Task: estimate the AM05 result for the (110) surface of TiWRuCu (P4mm) (8.8 Å film) (remark: doubtful: it includes the strain energy of another functional's geometry).
Answer: surface energy 2.41 J/m²

Q: What does PBE give for trigonal InAlPAs (P3m1)?
A: The theoretical smallest direct gap is 0.634 eV.

Q: What does WC give for the (1 0 1) face of khatyrkite (Al<sub>2</sub>Cu) (3.8 Å thick)?
A: The density of states within about 0.2 eV of the Fermi level is 0.505 states/eV per atom.

Task: estimate the PBEsol result for orthorhombic CoCuGeSi (Pmc2<sub>1</sub>).
Answer: volume 12.9 Å³ per atom

Q: What does PBEsol give for Zn5S4Se (Imm2)?
A: The mean electron mass is 0.15 electron masses.

Q: What does PBEsol give for the (1 1 0) face of cubic Tl<sub>2</sub>WCl<sub>6</sub> (Fm-3m) (14.2 Å thick)?
A: The theoretical band gap is 0.00 eV.

Q: What does PBEsol give for monoclinic Pt<sub>4</sub>GeSi<sub>3</sub> (Pm)?
A: The volume is 15.2 Å³ per atom.

Q: What does PBEsol give for Cd2Zn3S3Se2 (R3m)?
A: The theoretical band gap is 1.17 eV.

Q: What does HSE06@PBE give for monoclinic W<sub>2</sub>Mo<sub>2</sub>S<sub>5</sub>Se<sub>3</sub> (Cm)?
A: The theoretical band gap is 1.45 eV.

Q: What does LDA give for Ge2NI (Pmn21) (remark: doubtful: it includes the strain energy of another functional's geometry)?
A: The energy of formation is 0.02 eV per atom.

Task: estimate the PBE0@PBE result for oxygen replacing fluorine (site 1 of 3) in orthorhombic Na<sub>3</sub>Ag<sub>2</sub>F<sub>5</sub> (Immm) (O doping level: 10%).
Answer: theoretical gap between filled and empty levels 1.769 eV, net spin moment of the cell 0.998 μB and largest spin moment on one atom 0.213 μB

Task: estimate the PBEsol result for monoclinic PtPdNi<sub>2</sub>Ge<sub>4</sub> (Pm).
Answer: density of states within about 0.4 eV of the Fermi level 0.341 states/eV per atom

Q: What does PBE give for TaWC2 (Pmm2)?
A: The lattice constant a is 2.867 Å, the lattice constant b is 2.985 Å, the lattice constant c is 5.173 Å, the density is 14.59 g/cm³, the mean distance to the nearest neighbour is 2.222 Å and the mean distance from C to its 6 nearest neighbours is 2.242 Å.

Task: estimate the LDA result for rhombohedral PbBi<sub>2</sub>SnO<sub>6</sub> (R3) (remark: doubtful).
Answer: lattice constant c 14.66 Å

As measured, LiNbO3 (R3c) has a band gap of 4.0 eV (approximate value).
Q: What does PBEsol give for ilmenite LiNbO<sub>3</sub>?
A: The theoretical band gap is 3.89 eV.

Q: What does PBEsol give for orthorhombic Re<sub>2</sub>MoO<sub>9</sub> (Cmmm)?
A: The theoretical band gap is 0.00 eV.